First-principles data

1. zinc blende AlAs in No. 216, (110)-oriented surface, 8.1 Å film: r2SCAN+rVV10 ionization energy 5.68 eV; vs observed: AlAs (F-43m): ionisation energy = 6 eV
2. PdCrO2 in C2/m: DFT-LDA (remark: doubtful: the average over energy may be far from the value at the Fermi level itself, and can even change the other way) electronic density of states near the Fermi level (within about 0.4 eV) 0.350 states/eV per atom